crystal & space group & system & theory & remark & classical capture barrier from the configuration-coordinate curves (hole capture at charge -1) [eV] & Marcus capture barrier (hole capture at charge -1) [eV] \\
\hline
monoclinic HfO2 & P21/c & Ba on Hf's site next to interstitial H, net spin 1 μB at charge 0 and 0 μB at charge -1, in a metastable form at charge -1 & r2SCAN & one charge is never the lowest (negative U); the host also self-traps holes; from an extrapolated curve; such barriers missed their lab check, and real ones can be far lower & 0.01 & 0.04 \\